Computed values

When Ti3Tc2Ru [Cmmm, no. 65] is calculated with DFT-r2SCAN, the mean E_vac for a set of vacancies is 2.36 eV. When HfZr2Si2 [P4/mbm, no. 127] is calculated with DFT-r2SCAN, the mean E_vac for a set of vacancies is 2.92 eV. We ran DFT-r2SCAN on ScHfSi [P4/nmm, no. 129] and found that its mean E_vac for a set of vacancies is 2.29 eV. When Mg3In4Ga [I4/mmm, no. 139] is calculated with DFT-r2SCAN, the mean E_vac for a set of vacancies is 0.38 eV. When ZrMnAl [Cmcm, no. 63] is calculated with DFT-r2SCAN, the mean E_vac for a set of vacancies is 2.38 eV. We ran DFT-r2SCAN on TaAu2 [P4/nmm] and found that its mean E_vac for a set of vacancies is 1.25 eV. We ran DFT (LDA) on PdIn [Pm-3m] and found that its mean E_vac for a set of vacancies is 0.34 eV. We ran DFT-r2SCAN on Ru2Si [P-62m] and found that its mean E_vac for a set of vacancies is 0.85 eV. When Zr2TcAl3 [P6_3/mmc, no. 194] is calculated with DFT-r2SCAN, the mean E_vac for a set of vacancies is 2.56 eV. We ran DFT-r2SCAN on ScCuSn [F-43m, no. 216] and found that its mean E_vac for a set of vacancies is 2.01 eV. We ran DFT-r2SCAN on Mg2CuIn8 [P4/mmm, no. 123] and found that its mean E_vac for a set of vacancies is 0.19 eV. When Sr2IrAl [R3m, no. 160] is calculated with r2SCAN+rVV10, the mean E_vac for a set of vacancies is 1.52 eV. We ran DFT-r2SCAN on Ti2Si [I4/mcm, no. 140] and found that its mean E_vac for a set of vacancies is 3.18 eV. We ran DFT-r2SCAN on TaGe2 [P6_222, no. 180] and found that its mean E_vac for a set of vacancies is 1.10 eV. When Sc2Hf2ZrGe3 [Cmcm, no. 63] is calculated with DFT-r2SCAN, the mean E_vac for a set of vacancies is 2.30 eV. When Sc2CuSi [P21/m] is calculated with r2SCAN+rVV10, the mean E_vac for a set of vacancies is 1.67 eV. We ran DFT-r2SCAN on Nb3Ni6Al2 [Im-3m, no. 229] and found that its mean E_vac for a set of vacancies is 1.94 eV. When BaMgSn [P4/nmm, no. 129] is calculated with DFT-r2SCAN, the mean E_vac for a set of vacancies is 1.64 eV. We ran DFT-r2SCAN on Ti3Mo2Tc2 [Cmcm, no. 63] and found that its mean E_vac for a set of vacancies is 2.26 eV. We ran DFT-r2SCAN on Ca6MgGa5 [Cmmm, no. 65] and found that its mean E_vac for a set of vacancies is 0.27 eV. We ran DFT-r2SCAN on Zr5Ge3 [I4/mcm, no. 140] and found that its mean E_vac for a set of vacancies is 1.76 eV. We ran DFT-r2SCAN on YHf2Ir2 [I4/mmm] and found that its mean E_vac for a set of vacancies is 2.98 eV. When Sr2PtGe [Amm2, no. 38] is calculated with r2SCAN+rVV10, the mean E_vac for a set of vacancies is 1.19 eV. We ran DFT-r2SCAN on Zr3CoSi3 [C2/m, no. 12] and found that its mean E_vac for a set of vacancies is 2.39 eV.